Calculated properties

crystal & symmetry & system & functional & remark & result \\
\hline
near-interface Si dangling bond with Si-Ge, Si-O and Si-Si back bonds in the stack of SiO$_2$ on Si$_{0.5}$Ge$_{0.5}$(001) biaxially strained to match Si & - & 0.7 Å into the Si0.5Ge0.5 from interface 2, total charge 0, reaction: Si-H → bare Si + H on a nearby anion & DFT-r2SCAN & one path at one site in one model; the same calculation in HSE06 missed its lab check & forward barrier 3.19 eV; reverse barrier 0.55 eV; reaction energy (final less initial state) 2.64 eV \\
an extra Ni atom in amorphous Y2Si2O7 & - & mean over cells' lowest sites & r2SCAN+rVV10 on r2SCAN geometries & not checked against measurements; a learned potential made the glass & transition level above valence band (+3/+2) 0.24 eV; transition level above valence band (+2/+1) 2.35 eV; transition level above valence band (+1/0) 2.98 eV; transition level above valence band (0/-1) 3.46 eV \\
OH-terminated α-cristobalite SiO$_2$(101) with 4.9 single Si-OH groups per nm² & - & band of the O-H stretch of OH bonded to La (one mode per cell) at the reacting site before the step La-O-H* + HfCl4 → La-O-HfCl3* + HCl (earlier: LaCp3 binds at O-H and loses Cp as CpH, then H2O replaces the grafted group's Cp with OH, releasing CpH (twice)), in-plane cell area of 1.6 nm² & r2SCAN+rVV10 & not checked against measurements; other bonds also changed, which the equation doesn't show & infrared intensity (per cell, field normal to the surface) 65 km/mol \\
4H-carborundum & P6$_3$mc & Al substituting for Si neighboring Al substituting for Si, 4H polytype, charge -1, spin 1/2, on the hexagonal site of Si and the hexagonal site of Si, about Cs symmetry, nucleus: Al with 4 C at 1.96 to 2.01 Å, part of the defect, 2.0 Å from the atom with the most spin, mean of 2 alike & DFT-HSE06 & - & quadrupole coupling eQVzz/h of ²⁷Al 8.14 MHz; field-gradient asymmetry η 0.28; net spin on the atom (in its Voronoi cell) 0.029 electrons; net s spin on the atom (in its PAW sphere) -0.003 electrons; net p spin on the atom (in its PAW sphere) 0.018 electrons; net d spin on the atom (in its PAW sphere) 0.012 electrons \\
amorphous indium zinc oxide with an atomic In:Zn ratio of 1:5 & - & Zn atom (bonded to 4 O; 2.49 Å from the defect) at an O vacancy (charge +2; the missing O was bonded to 2 In and 2 Zn; nearest metals In at 2.2 Å, Zn at 2.2 Å, In at 2.4 Å, Zn at 2.5 Å and Zn at 3.2 Å) & HSE06 on r2SCAN geometries & such values missed their lab check; a learned potential made the glass; the structure isn't a minimum in HSE06 & quadrupole coupling C_Q of ⁶⁷Zn 24.2 MHz \\
freestanding (112)-oriented tetragonal HfO$_2$ (P42/nmc) thin film with a thickness of 8 cation layers & - & planes indexed using lattice constants 3.6, 3.6, 5.2 Å, after adsorption of 2 H$_2$O on each face of the 36 Å² cell & r2SCAN+rVV10 & not checked against measurements; it may have no barrier to the lower form; sensitive to the arrangement of H; only metastable; the k-mesh can miss a band edge & electron affinity (from the bulk band edge, mean of both faces) 1.78 eV \\
InGaZnO$_4$ (R3m) containing 3.1×10²¹ cm⁻³ of Ti_Zn defects (25% of Zn sites) & - & host crystal with unmixed Ga and Zn layers at its undoped r2SCAN lattice constants, regularly spaced neutral dopants on sites with mirror symmetry only, without spin-orbit effects & TASK on r2SCAN geometries & not checked against measurements; another form is close in energy, and other methods may prefer it; dopant states pin the Fermi level, so the carrier count is an estimate; the valence band edge is ill-defined & mean energy of the lowest majority-spin Ti d level in the conduction band (above the valence band edge) 3.66 eV; bottom of the lowest majority-spin Ti d level in the conduction band (above the valence band edge) 3.55 eV; top of the lowest majority-spin Ti d level in the conduction band (above the valence band edge) 3.76 eV; filling of the lowest majority-spin Ti d level in the conduction band 100 %; share on Ti of the lowest majority-spin Ti d level in the conduction band 83 % \\
TiCl$_4$* → TiCl$_3$* + Cl* on Si-terminated C54-TiSi$_2$(111) with 5.9 I/nm² preadsorbed & - & in-plane cell area 1.36 nm² & RPBE//rev-vdW-DF2 & the layer has a lower arrangement that the search missed; only an estimate, as no saddle converged; the reactant is unbound in this method, so this means little & activation barrier from the adsorbed reactant 0.66 eV \\
magnesium monoxide & - & Rh substituting for Mg, charge 0, spin 1/2, about D4h symmetry, nucleus: O with 5 Mg at 2.09 to 2.13 Å and 1 Rh at 2.12 Å, 2.12 Å from the atom with the most spin, mean of 4 alike & PBEsol on HSE06 geometries & - & isotropic ¹⁷O hyperfine coupling a -10.6 MHz; axial ¹⁷O hyperfine coupling b (A∥ = a + 2b) -2.17 MHz; quadrupole coupling eQVzz/h of ¹⁷O -3.90 MHz; net spin on the atom (in its Voronoi cell) 0.009 electrons \\
amorphous In-Ga-Zn oxide (In:Ga:Zn = 2:3:1) & - & O atom (bonded to 2 In and 1 Ga; to 1 In and 2 Ga without the defect; 2.04 Å from the defect) at an O vacancy (charge +2; the missing O was bonded to 4 In; nearest metals In at 2.0 Å, In at 2.3 Å, In at 2.3 Å, In at 2.4 Å and Ga at 3.8 Å) & DFT-r2SCAN & such values missed their lab check; a learned potential made the glass; includes a lasting rearrangement of the glass & quadrupole coupling C_Q of ¹⁷O 4.34 MHz; field-gradient asymmetry η 0.42 \\
thermal ALD of Mo on Mo(111) using MoO$_2$(acac)2 followed by H$_2$O & - & doses: 10 Pa for 2 s then 100 Pa for 10 s, with 5 s purges, acac: acetylacetonate & a mean-field microkinetic model on optB88-vdW//rev-vdW-DF2 (worse than guessing on published processes) & this model missed its lab check; the precursor already loosens a ligand as it lands; the model has no sink for the precursor's carbon, so any that stays limits growth; a real surface may go on oxidising; saturation is unsure, as dense layers rebuild the surface; no growth of Mo, with solid MoO2 favoured; that may be false, as this functional puts deposition too far uphill & net Mo growth per cycle (300 °C) 0.00 atoms/nm²; net Mo growth per cycle (400 °C) 0.00 atoms/nm² \\
antipolar orthorhombic (Pbca) ZrO2 with Be on 3.12% of the cation sites and compensating vacancies on 1.56% of the O sites & - & clamped to the polar phase's (001) plane at 0% biaxial strain, in its own lowest orientation, one quasi-random Zr31BeO63 cell & r2SCAN+rVV10 & not checked against measurements & energy relative to the polar Pca21 film -10.8 meV per formula unit \\
GeO$_2$/Ge(001) & - & O vacancy (charge 0; 0.9 Å into the Ge from the interface; nearest its centre are Ge at 1.4 Å, Ge at 1.6 Å and O at 2.2 Å) in a stack & PBEsol on HSE06 geometries & atoms' shifts narrowly missed their lab check; one small model of the interface & initial-state Ge 2p binding-energy shift caused by the defect (mean over 2 atoms 3.5 Å from the defect's centre) 0.00 eV; initial-state O 1s binding-energy shift caused by the defect (one atom 3.5 Å from the defect's centre) 0.07 eV; initial-state O 1s binding-energy shift caused by the defect (one atom 3.7 Å from the defect's centre) 0.10 eV; initial-state O 1s binding-energy shift caused by the defect (one atom 3.8 Å from the defect's centre) 0.06 eV; initial-state Ge 2p binding-energy shift caused by the defect (one atom 3.9 Å from the defect's centre) -0.04 eV; initial-state Ge 2p binding-energy shift caused by the defect (one atom 4.0 Å from the defect's centre) -0.06 eV \\
initially bare Cu(111), then modified (added H: 1.5 per nm²) & - & recoil ejection of CuH from the surface, kick along the outward normal to the group CuH as a whole with ligands that it shared with its neighbours, which has 9 Cu-Cu and 2 H-Cu bonds to the surface and whose Cu lies 0.96 Å below the highest atom, 0.66 nm² cell at 0 K, one trajectory after a recoil of 4.856 eV & r2SCAN molecular dynamics & - & rise of the CuH (at 13.99 fs) 0.520 Å; rise of the CuH (at 29.39 fs) 1.07 Å; rise of the CuH (at 44.79 fs) 1.56 Å; rise of the CuH (at 62.39 fs) 2.05 Å; rise of the CuH (at 82.19 fs) 2.51 Å; rise of the CuH (at 110.79 fs) 3.03 Å \\
IrO2 & P42/mnm & C migration by the interstitial mechanism, at rest C takes a site of O and pushes that atom out, at the highest saddle for diffusion along [001], C next to 2 O & DFT-r2SCAN & - & vibrational energy ħω of C in the fixed host (lower of two modes across the path) 117 meV; vibrational energy ħω of C in the fixed host (higher of two modes across the path) 128 meV \\
amorphous In-Ga oxide (In:Ga = 1:1) & - & In atom (with a share of the trapped electrons; neighbours O at 2.20, 2.27, 2.37 and 2.40 Å; nearest metal Ga at 3.19 Å; 1.95 Å from the defect) at an O vacancy (charge 0; the missing O was bonded to 2 In and 2 Ga; nearest metals In at 2.0 Å, Ga at 2.0 Å, Ga at 2.4 Å, In at 2.9 Å and In at 3.4 Å) & HSE06 ΔSCF on r2SCAN geometries & not checked against measurements; a learned potential made the glass & core-level In 3d binding-energy shift (relative to its element's mean in the defect-free film) -0.62 eV \\
clean Co(0001) surface & - & surface Co atom (bonded to H and 9 Co, and to Si of the adsorbate; 0.1 Å above the adsorbate-free surface's top heavy atom) beside the adsorbed product of the step SiH2Cl* → SiH2* + Cl* (earlier: SiH2Cl2 dissociates at its bond to Cl), surface coverage 1.19 nm⁻² & PBEsol ΔSCF on r2SCAN+rVV10 geometries & its lab check passed, but had no case like this; its calibration, in a metal, may not carry over; the product may have lower forms; about the mean of a spin-split line & core-level Co 2p3/2 binding energy (from the Fermi level, calibrated to one measured line) 778.33 eV \\
monoclinic ZrO2 & P21/c & Sc on Zr's site next to Sc on Zr's site, charge -1, spin 1/2, about C1 symmetry, nucleus: O with 2 Sc at 2.15 to 2.19 Å and 1 Zr at 2.24 Å, with the most spin & DFT-HSE06 & this charge is never the stable one & isotropic ¹⁷O hyperfine coupling a -42.8 MHz; axial ¹⁷O hyperfine coupling b (A∥ = a + 2b) -127 MHz; quadrupole coupling eQVzz/h of ¹⁷O -15.4 MHz; field-gradient asymmetry η 0.05; net spin on the atom (in its Voronoi cell) 0.876 electrons; net s spin on the atom (in its PAW sphere) 0.012 electrons \\
hydroxylated hexagonal La2O3(0001), with 10.0 OH per nm² & - & band of the O-H stretch of weakly hydrogen-bonded OH bonded to two La (one mode per cell) at the reacting site before the step O-H* + HfCl4 → O-HfCl3* + HCl, 1.2 nm² cell & DFT-PBEsol & one of several forms of this termination & mean length of the stretching bonds 0.973 Å \\
carbon interstitial (C_i) in the vicinity of the SiO$_2$–4H-SiC(1$\bar{1}$00) interface & - & located 1.0 Å inside the amorphous SiO$_2$ layer from interface 1, coordinated by 1 C + 1 O at charge +2 and by 1 O at charge -2 & DFT-HSE06 & one site in one model; includes a wider rearrangement of the stack; its rebonding leaves an atom further out short of a bond; this method missed its lab check & transition level above valence band of amorphous SiO2 (0/-1) 4.95 eV; transition level below conduction band of amorphous SiO2 (0/-1) 2.52 eV \\
gaseous Si(GeH3)(NMe2)3 & - & name: tris(dimethylamino)(germyl)silane & ωB97M-V//ωB97X-D3(BJ) & - & N 2p share of the orbital emptied by vertical ionization 62 %; H 1s share of the orbital emptied by vertical ionization 16 %; Ge 4p share of the orbital emptied by vertical ionization 11 %; root-mean-square radius of the orbital emptied by vertical ionization 2.4 Å \\
amorphous phase of In-Ga-Zn-O with 1:3:6 cation stoichiometry & - & Zn atom (bonded to 4 O; 3.66 Å from the defect) at an O vacancy holding one H (charge -1; as H on metal; the missing O was bonded to 1 Ga and 3 Zn; nearest metals Zn at 1.5 Å, Ga at 1.7 Å, Zn at 2.0 Å, Zn at 2.3 Å and Ga at 3.4 Å) & HSE06 on r2SCAN geometries & such values missed their lab check; a learned potential made the glass; metals trap two of the electrons, and in HSE06 such forms are almost never as stable as charge +1; the sign means little, as η is near 1 & quadrupole coupling C_Q of ⁶⁷Zn 21.4 MHz \\
tungsten mononitride & Pm$\bar{3}$m & migration of the He interstitial, p(He) = 1 bar, dilute-solution approximation, compound formation neglected & r2SCAN + harmonic transition-state theory & not checked against measurements; one saddle of the network is mostly a move of host atoms, with an assumed prefactor; a lower path may have been missed & log10 of the permeability in atoms/(m s) (100 °C) -75.4; log10 of the permeability in atoms/(m s) (400 °C) -34.7; log10 of the permeability in atoms/(m s) (800 °C) -15.8 \\
gaseous GaCl2(dmp) & - & name: dichloro(3-dimethylaminopropyl)gallium & binary-encounter-Bethe (BEB) theory on G0W0 levels//ωB97X-D3(BJ) & not checked against measurements & total electron-impact ionization cross section at 70 eV 25.8 Å²; total electron-impact ionization cross section at 100 eV 25.1 Å²; total electron-impact ionization cross section at 200 eV 20.0 Å²; total electron-impact ionization cross section at 500 eV 12.0 Å²; total electron-impact ionization cross section at 1000 eV 7.35 Å² \\
Sc2Al & P63/mmc & randomly placed Sc vacancies, 5.9 per 100 lattice sites, or 9% of the Sc sites, atoms at rest, averaged over directions & r2SCAN + Kubo-Greenwood on PBEsol geometries & many defects may have changed form on relaxing & residual resistivity 164 μΩ cm; residual resistivity per defect concentration 28 μΩ cm per % of sites \\
H$_2$O$_2$ on Si(111) terminated by one Cl atom per surface Si atom & - & coverage 0.87 × 10¹⁴ cm⁻², molecular state & RPBE-D3//r2SCAN+rVV10 & not checked against measurements; at best metastable, as a reacted form is lower in r2SCAN+rVV10 & adsorption energy (negative if bound) -0.16 eV \\
CH$_3$CHOH adsorbed on Ru(0001) with a precoverage of 2.9 CH$_2$CHCH$_2$ nm⁻² & - & in-plane cell area 1.02 nm² & optB88-vdW//rev-vdW-DF2 & the same calculation in rev-vdW-DF2 missed its lab check on clean surfaces & formation energy (against CH4(g), H2O(g) and H2(g)) 1.42 eV; change in adsorption energy from the clean surface (positive if weaker) 0.17 eV \\
interstitial hydrogen in amorphous indium silicon oxide (In:Si = 5:1) & - & - & DD-PBE0 & a learned potential made the glass; the activation energy is too high, to judge by measurements on In-Ga-Zn oxides & standard deviation over samples of the long-range migration barrier from the deepest site (charge +1) 0.18 eV \\
cobalt monoaluminide & Pm$\bar{3}$m & (110)[001] shear at a constant hydrostatic pressure of 4 GPa, other stress components relaxed, stress and strain relative to the hydrostatic state & DFT-r2SCAN & run without spin, though a magnetic state lies lower at the highest stress & lowest phonon frequency (over a small supercell's wavevectors without the translations, negative if imaginary, at 24.5% shear strain) 1.74 THz \\
InAl3As4 & P-43m & interstitial Co, an ordered alloy & DFT-HSE06 & - & distance from the Co atom to its nearest neighbour, As (charge +2) 2.45 Å; distance from the Co atom to its nearest neighbour, Al (charge +1) 2.56 Å; distance from the Co atom to its nearest neighbour, As (charge 0) 2.37 Å \\
sapphire (aluminum(III) oxide) & - & Be substituting for Al, charge +2, spin 3/2, about C3 symmetry, nucleus: Be with 3 O at 1.58 Å, part of the defect, 2.84 Å from the atom with the most spin & r2SCAN on HSE06 geometries & - & isotropic ⁹Be hyperfine coupling a 0.25 MHz; axial ⁹Be hyperfine coupling b (A∥ = a + 2b) -0.15 MHz; quadrupole coupling eQVzz/h of ⁹Be 2.09 MHz; net spin on the atom (in its Voronoi cell) -0.005 electrons \\
Al$_2$O$_3$/In$_{0.5}$Ga$_{0.5}$As(110) interface with a nearby arsenic vacancy & - & d = 5.0 Å from interface 1 on the In$_{0.5}$Ga$_{0.5}$As side, upper In$_{0.5}$Ga$_{0.5}$As (110) face contacting Al$_2$O$_3$, 2×Ga + 2×In coordination & TASK & one site in one model; a metastable level in HSE06; includes a wider rearrangement of the stack; the same calculation in HSE06 missed its lab check & transition level above valence band of In0.5Ga0.5As (+1/0) 0.50 eV \\